First-principles data

Q: What does DFT-PBE give for ordered PtGe0.5Si0.5 [#31]?
A: The density of states within about 0.2 eV of the Fermi level is 0.234 states/eV per atom.

Task: estimate the DFT-PBE result for SrMn2O4 [#15] (+1% uniaxial strain along [100]).
Answer: longest distance from Mn to its first shell of neighbours 1.903 Å and mean transverse strain -0.364 %

Q: What does PW91 give for Ge3C5 [#215]?
A: The hole mass (harmonic mean over directions) is 0.537 m_e.

Q: What does HSE06@PBE give for Si2N2O [#36] (+3% shear strain between [001] and [100])?
A: The computed band gap is 6.38 eV.

Q: What does SevenNet-0 (machine-learned potential) give for L10 FePt [P4/mmm] (-1% biaxial strain in the (001) plane)?
A: The lowest optical phonon at the zone centre (negative if imaginary) is 95.75 cm⁻¹.

Q: What does rev-vdW-DF2 give for Al3PAsSb [#44]?
A: The hole mass (harmonic mean over directions) is 0.239 m_e.

Q: What does DFT-PBE give for Sr2RuSnO6 [#225]?
A: The formation energy is -1.93 eV per atom.

Task: estimate the MACE-MPA-0 (machine-learned potential) result for ordered Sn0.5Ge0.5C7 [#115] (+1% biaxial strain in the (001) plane, other dimensions held).
Answer: energy relative to the unstrained cell 2.747 meV/atom and mean in-plane stress, positive in tension 5.827 GPa

Task: estimate the PET-OMat-S (machine-learned potential) result for Cs2LiBiCl6 [#123].
Answer: volume 33.5 Å³ per atom

Q: What does Stillinger-Weber (force field) give for Cd2SeTe [R3m] (+3% biaxial strain in the (0001) plane)?
A: The energy relative to the unstrained cell is 15.40 meV/atom and the mean in-plane stress, positive in tension is 2.616 GPa.

Q: What does SevenNet-l3i5 (machine-learned potential) give for Zn3SSeTe [#156]?
A: The shear modulus (Hill average) is 18.23 GPa, the Young's modulus (Hill average) is 49.02 GPa, the elastic constant C11 is 74.03 GPa, the elastic constant C12 is 42.91 GPa, the elastic constant C13 is 34.74 GPa and the elastic constant C33 is 102.1 GPa.

Task: estimate the PET-MAD-S 1.6 (machine-learned potential) result for Be5Hf [#191].
Answer: volume 10.1 Å³ per atom